Simulation summary

Task: estimate the LDA result for Sc2ZrO5 [P-1].
Answer: volume 11.2 Å³/atom

Q: What does r2SCAN+rVV10 give for CaCl2-type calcium dibromide [Pnnm] (temperature: 300)?
A: The lattice thermal conductivity in its best direction at 300 K by the Boltzmann equation in r2SCAN is 1.72 W/(m K), the mean lattice thermal conductivity with one isotope of each element at 300 K by the Boltzmann equation in r2SCAN is 1.58 W/(m K), the share of the heat-carrying phonons' scattering that is by four-phonon collisions at 300 K by the Boltzmann equation in r2SCAN is 23 % and the free path beyond which half of the heat is carried at 300 K by the Boltzmann equation in r2SCAN is 7.1 nm.

Task: estimate the r2SCAN+rVV10, from the Fermi surface result for Hf3Ni3Ga [Cmcm].
Answer: mean plasma frequency 3.54 eV

Q: What does HSE06 give for (POBr3)(Br2)3 [P63]?
A: The calculated band gap is 3.02 eV.